Computed values

Q: What does PBE0 give for Hf1 S1 Se3 Sn1 in P3m1, trigonal ((0001) in-plane biaxial strain of +1%)?
A: The calculated E_gap is 1.9 eV.

Task: estimate the GGA-PBEsol result for Na1 Sn3 in Pm3̄m, cubic.
Answer: lowest zone-center optical phonon frequency (negative if imaginary) 57.19 cm^-1

Q: What does GGA-PBE give for Al1 La1 Ni1 in P6̄2m, hexagonal?
A: The volume per atom is 20 Å^3/atom.

Task: estimate the RPBE result for Se1 Te3 W1 Zr1 in P3m1, trigonal (uniaxial strain ∥ [11̄00]: -2.25%).
Answer: mean density of states in a window of roughly ±0.2 eV centred on E_F 0.339 states/eV per atom

Task: estimate the PET-MAD-S 1.6 (machine-learned potential) result for cubic Laves phase LaPt₂.
Answer: Voigt–Reuss–Hill shear modulus 39.26 GPa, aggregate Young's modulus Y (VRH) 106.9 GPa, stiffness matrix element C11 162.2 GPa, stiffness matrix element C12 111.2 GPa, stiffness matrix element C44 52.38 GPa and VRH Poisson's ratio 0.361

Task: estimate the PBE+U result for Fe5 Li6 Ni1 O12 in C2/m, monoclinic.
Answer: a-axis lattice constant 5.108 Å, b-axis lattice constant 8.848 Å, c lattice constant 10.15 Å and cell angle beta (conventional cell) 99.50 degrees

Q: What does r²SCAN+rVV10 give for L12 TiPd₃?
A: The ⟨v_F⟩ is 2.788 10⁵ m/s.

Q: What does GGA-PBE give for Ni1 Ru1 W4 in R3̄m, rhombohedral?
A: The mean density of states in a window of roughly ±0.2 eV centred on E_F is 1.001 states/eV per atom.

Q: What does GGA-PBEsol give for Ge3Si in P-4m2?
A: The volume per atom is 22 Å^3/atom.

Q: What does DFT-LDA give for hafnium titanate (HfTiO₄) in Pmn2₁, orthorhombic (under +1.12% shear between [001] and [010])?
A: The calculated minimum direct band gap is 3.510 eV.

Q: What does r²SCAN give for Nb2AsP in Pc?
A: The volume per atom is 17 Å^3/atom.

Q: What does r²SCAN+D3(BJ) give for SnS2 in Imma (remark: doubtful: it includes the strain energy of another functional's geometry)?
A: The energy relative to the I4/m phase is 74.15 meV atom⁻¹.

Q: What does PBE0 give for Cs1 F6 Rb1 Sn1 in P3m1, trigonal?
A: The calculated E_gap is 8.6 eV.

Task: estimate the MS2 result for Cl1 F1 Na6 O8 Se2 in Fm3̄m, cubic.
Answer: electron effective mass m* 0.54 m0

Q: What does GGA-PBEsol give for Co2 Ni1 Ru1 in P6̄m2, hexagonal?
A: The theoretical density is 10.25 g/cm3, the average nearest-neighbor distance ⟨d_NN⟩ is 2.461 Å, the a-axis lattice constant is 2.553 Å, the c lattice constant is 7.967 Å and the mean bond length between the Ru site and its 12 nearest neighbours is 2.532 Å.

Q: What does DFT-LDA give for L12 scandium trialuminide in Pm3̄m, cubic ((001) in-plane biaxial strain of +1.5%)?
A: The volume per atom is 17 Å^3/atom.

Q: What does GGA-PBE give for C2 Si1 Sn1 in P3m1, trigonal (remark: without LO-TO splitting)?
A: The ω_max(Γ) is 831 cm^-1.

Q: What does GGA-PBE give for TiMo2Co2Si3 in Cmcm?
A: The a-axis lattice constant is 3.511 Å, the b-axis lattice constant is 9.960 Å, the c lattice constant is 12.16 Å, the theoretical density is 6.901 g/cm3, the average nearest-neighbor distance ⟨d_NN⟩ is 2.349 Å and the shortest Mo nearest-neighbour distance is 2.559 Å.

Task: estimate the DFT-LDA result for Ge3Br2I4 in P-3m1 (remark: without LO-TO splitting).
Answer: ω_max(Γ) 200 cm^-1

Q: What does GGA-PBEsol give for Au2PdSn in Fm-3m?
A: The mean density of states in a window of roughly ±0.2 eV centred on E_F is 0.473 states/eV per atom and the ⟨v_F⟩ is 7.347 10⁵ m/s.

Q: What does SevenNet-0+D3(BJ) (machine-learned potential) give for K1 La1 O6 Zr2 in P4/mmm, tetragonal?
A: The bulk elastic modulus is 164 GPa.

Q: What does GGA-PBE give for barium yttrium tantalate (Ba₂YTaO₆) in P4/mmm, tetragonal (uniaxial strain ∥ [110]: +1%)?
A: The electron effective mass m* is 0.62 m0.

Task: estimate the PET-OMAD-S (machine-learned potential) result for zirconium titanate (ZrTiO₄) in Cmmm, orthorhombic ((100) in-plane biaxial strain of +0.8%).
Answer: ΔE vs. the undeformed cell 2.270 meV atom⁻¹ and average of the two in-plane principal stresses (tension taken as positive) 3.908 GPa

Q: What does r²SCAN give for Au2TeO3 in Pma2 (remark: doubtful: it includes the strain energy of another functional's geometry)?
A: The E_form is -0.4 eV atom⁻¹.

Q: What does HSE06@PBE give for HfPtS4 in P2/m (+3% uniaxial strain along [100])?
A: The calculated minimum direct band gap is 1.794 eV.

Q: What does PBE+D3(BJ) give for S2 Se2 Sn1 W1 in Cm, monoclinic?
A: The mean bond length between the Sn site and its 6 nearest neighbours is 2.739 Å.

Q: What does PBE0@PBE give for Ga1 N2 Y1 in P3m1, trigonal?
A: The calculated minimum direct band gap is 2.762 eV.

Task: estimate the GGA-PBEsol result for Co1 Pd1 Pt2 Si4 in Pm, monoclinic.
Answer: mean density of states in a window of roughly ±0.2 eV centred on E_F 0.275 states/eV per atom

Task: estimate the PET-OMat-S (machine-learned potential) result for Cr1 Ga4 in C2/m, monoclinic ((001) in-plane biaxial strain of +2%) (remark: doubtful: it relaxed to a cell whose proportions differ from the given one's by over 8%).
Answer: volume per atom 16 Å^3/atom

Task: estimate the DFT-LDA result for Al1 As1 Mn2 Sc1 in I4mm, tetragonal (FM).
Answer: E_form -0.4 eV atom⁻¹

Task: estimate the GGA-PBE result for Nb1 O10 Ta3 in Pm, monoclinic (under +4.5% shear between [100] and [010]).
Answer: hole effective mass (harmonic mean over directions) 2.139 m0, ΔE vs. the undeformed cell 5.221 meV atom⁻¹ and shearing stress 2.608 GPa

Task: estimate the PW91 result for a free-standing 2D crystal of Bi2 Mn1 S2 Te2.
Answer: magnetic moment 0.7 μB per atom